First-principles data

Mg2Ag2Ga2Se3S3 in P1 by DFT-r2SCAN => reciprocal of the direction-averaged inverse hole effective mass 0.997 m_e, Γ-point frequency of the computational cell's topmost phonon branch 389.8 cm⁻¹, MgAgGaSe₃–MgAgGaS₃ mixing energy (Cm endmembers as reference) 4.635 meV/atom
Ag₃AsS₂Te₂ in C2, No. 5 by HISS (remark: doubtful) => reciprocal of the direction-averaged inverse hole effective mass 0.317 m_e